DFT results

| crystal | space group | functional | result |
|---|---|---|---|
| Ca1 Sc1 Se2 | R3̄m | DFT (r2SCAN) | shear elastic modulus 45.7 GPa; elastic modulus 112 GPa; lateral contraction ratio ν 0.23; calculated density 4.43 g/cc; bulk modulus 68.2 GPa; elastic anisotropy index Aᵁ 0.71 |
| Hf1 Ni1 Rh1 Zn1 | I4̄m2 | DFT (r2SCAN) | elastic modulus c11 228 GPa; elastic modulus c12 155 GPa; elastic modulus c13 159 GPa; elastic modulus c33 244 GPa; elastic modulus c44 92.6 GPa; elastic modulus c66 114 GPa |
| In1 Se1 Sn1 | P3̄m1 | r2SCAN+rVV10 | avg. Bader vol. (In) 25.1 Å3; avg. Bader vol. (Sn) 32.4 Å3; avg. Bader vol. (Se) 36.9 Å3 |
| Al1 O8 Ta1 W2 | P2/c | r2SCAN+U | Al 3p electron count per atom (filled states) 0.6; band center ε_3p − E_VBM of occupied Al states -5.78 eV; Ta 5d electron count per atom (filled states) 2.3; band center ε_5d − E_VBM of occupied Ta states -5.73 eV; W 5d electron count per atom (filled states) 3.5; band center ε_5d − E_VBM of occupied W states -3.75 eV |
| La2Pt3Al4Si | P-4m2 | DFT (r2SCAN) | interband ε_2 at 3 eV 10; interband ε_2 at 5 eV 8.2 |
| Zr2V4Ge3C3 | C2/c | DFT (r2SCAN) | calculated electronic band gap 0.00 eV |
| Er5Ir4Si10 | P4/mbm | DFT (r2SCAN) | avg. Bader vol. (Er) 14.9 Å3; avg. Bader vol. (Ir) 23.8 Å3; avg. Bader vol. (Si) 16.2 Å3 |
| Cs3 Na2 Np1 S6 | C2/m | r2SCAN+rVV10 shifted to the HSE06 gap | calculated offset of the absorption onset above the band gap 0.18 eV; direct absorption edge (α = 10 μm⁻¹) 2.31 eV; direct contribution to the absorption coefficient at 589 nm 0.79 per μm; theoretical maximum power conversion efficiency of a 0.5 μm thick solar cell from direct absorption 19.9 % |
| Cs4Pa3UO12 | Im-3m | hybrid DFT (HSE06) | calculated electronic band gap 3.96 eV |
| boussingaultite ((NH₄)₂Mg(SO₄)₂·6H₂O) | - | hybrid DFT (HSE06) | calculated electronic band gap 7.28 eV |
| I8 K4 Li1 Rb3 | R3̄m | r2SCAN+rVV10 | energy above hull (E_hull) 38 meV per atom; cohesive energy 2.84 eV/atom; calculated density 3.44 g/cc; spin-orbit-corrected formation energy per atom -1.611 eV/atom |
| Cu1 Dy1 Sn1 | P6₃mc | DFT (r2SCAN) | interband ε_2 at 3 eV 12; interband ε_2 at 5 eV 9.6 |
| Au2 La3 Si3 | Cmcm | DFT (r2SCAN) | interband ε_2 at 3 eV 12; interband ε_2 at 5 eV 9.0 |
| Cl4 La3 O4 Pu1 | Pmm2 | r2SCAN shifted to the HSE06 gap | direct absorption edge (α = 1 μm⁻¹) 3.72 eV; calculated offset of the absorption onset above the band gap 0.51 eV; direct absorption edge (α = 10 μm⁻¹) 6.49 eV; direct contribution to the absorption coefficient at 589 nm 0.00 per μm; theoretical maximum power conversion efficiency of a 0.5 μm thick solar cell from direct absorption 0.9 % |
| In2 Mg1 Sn6 | C2/m | DFT (r2SCAN) | magnitude of e²qQ/h at the In site 135 MHz; highest NQR transition frequency for In 22.5 MHz |
| F9 Li4 Zn2 | P3̄c1 | DFT (r2SCAN) | bulk resistivity times mean free path along the axis where the product is largest 71.2 ×10⁻¹⁶ Ω m²; spin polarization P of the electric current -100 % |
| Pt2InGa | Pmmn | DFT (r2SCAN) | In-site V_zz 8.51 ×10²¹ V/m²; EFG asymmetry (In) 0.71; magnitude of e²qQ/h at the In site 159 MHz; highest NQR transition frequency for In 25.3 MHz; Ga-site V_zz -4.23 ×10²¹ V/m²; EFG asymmetry (Ga) 0.12 |
| Cd1 Ge1 I4 | C2/m | r2SCAN+rVV10 | hole effective mass along the b axis 0.62 mₑ; hole effective mass m_h* at 10° from the (001) normal 1.1 mₑ; hole effective mass at 10° from the a axis 2.3 mₑ |
| Nb1 Te3 | Cmcm | r2SCAN+rVV10 | bare intraband plasma frequency ħω_p 3.15 eV; lowest unscreened intraband plasma energy over electric-field directions 1.47 eV; lowest bulk plasmon energy 18.80 eV; α_s (opaque sample) 53 %; light transmittance τ_v of a 10 nm layer 21 %; width of the photon-energy range with hyperbolic dispersion 0.36 eV |
| Ag1 Li2 Se4 U1 | P2/m | DFT (r2SCAN) | total magnetic moment per atom 0.00 μB per atom |
| Br8 Cs2 Np1 | C2/m | r2SCAN+rVV10 | energy above hull (E_hull) 100 meV per atom; cohesive energy 3.15 eV/atom; calculated density 3.97 g/cc; spin-orbit-corrected formation energy per atom -1.484 eV/atom |
| Cu1 O8 Pd3 | C2/m | r2SCAN+rVV10 | largest local spin moment inside an integration sphere 0.42 μB |
| Ag1 Nd1 O12 P4 | P2₁/c | DFT (r2SCAN) | Ag 4d electron count per atom (filled states) 10; band center ε_4d − E_VBM of occupied Ag states -0.72 eV; Nd 5d electron count per atom (filled states) 1.1; band center ε_5d − E_VBM of occupied Nd states -4.63 eV; P 3p electron count per atom (filled states) 1.1; band center ε_3p − E_VBM of occupied P states -6.46 eV |
| Ag1 Br5 La1 Rb1 | C2/c | r2SCAN+rVV10 | electron effective mass at 6° from the c axis 41 mₑ |